First-principles data

We ran r²SCAN+rVV10 on tetragonal PbTiO3 with W replacing Ti at a head-to-tail 90° (101) domain wall (charge: +2, defect position (nonpolar parent cell): (0.5, 0.5, 0.5), domain-wall area per defect: 89 Å²) and found that its shortest tungsten bond at the most stable domain-wall position is 1.78 Å, its QB(W), lowest-energy site at the wall is 3.10 e, its shortest bond length of W in the energetically favoured domain is 1.78 Å and its Bader atomic charge of W in the domain where it is most stable is 3.10 e.